DFT results

[r²SCAN] ScBe3As3 (space group P63/mmc): net moment = 0.0 μB per atom
[r²SCAN+rVV10] K2IrBr6 (space group I4/m): net moment = 0.0 μB per atom
[r²SCAN] NiGaO(PO4) (space group C2/m): net moment = 0.0 μB per atom
[r²SCAN] LiSb3O4Br2 (space group Amm2): net moment = 0.0 μB per atom
[r²SCAN] K5Mo11O31 (space group Amm2) (remark: the magnetic order is undecided): net moment = 0.0 μB per atom
[r²SCAN] La2GdAu3In3 (space group Amm2): net moment = 0.0 μB per atom
[r²SCAN+rVV10] RbBr3 (space group Pnma): net moment = 0.0 μB per atom
[GGA-PBE] Rb2LiGaF6 (space group Fm-3m): net moment = 0.0 μB per atom
[r²SCAN+rVV10] Cs3LuBr6 (space group P21/c): net moment = 0.0 μB per atom
[r²SCAN+D3] alpha-NaOH (space group Cmcm): net moment = 0.0 μB per atom
[r²SCAN] CaBeSi (space group I41md): net moment = 0.0 μB per atom
[r²SCAN] AuICl (space group C2/c): net moment = 0.0 μB per atom
[r²SCAN] GaAsO4 (space group C2221): net moment = 0.0 μB per atom
[r²SCAN] Ba2Mn3FeSb4 (space group Cmme): net moment = 0.0 μB per atom
[GGA-PBE] CuCo2O4 (space group Fd-3m): net moment = 0.1 μB per atom
[r²SCAN] MgMnRh2 (space group P4/mmm): net moment = 0.0 μB per atom
[r²SCANh] Ba2SiSe4 (space group P21/m): net moment = 0.0 μB per atom
[r²SCAN] SrYbF4 (space group I41/amd): net moment = 0.0 μB per atom
[GGA-PBE] Zr4FeOsB4 (space group Pmm2): net moment = 0.0 μB per atom
[r²SCAN] Rh2BeAl2 (space group P4/nmm): net moment = 0.0 μB per atom
[r²SCAN] Lu2Ni2Zn (space group Immm): net moment = 0.0 μB per atom
[GGA-PBE] HfBe (space group Pm-3m): net moment = 0.0 μB per atom
[r²SCAN] Hf5Si3N (space group P63/mcm): net moment = 0.0 μB per atom
[GGA-PBE] K2Au2TeSe (space group P-62m): net moment = 0.0 μB per atom